Simulation summary

When CsCO<sub>3</sub> (R-3c) is calculated with DFT-HSE06, the bulk modulus is 12 GPa.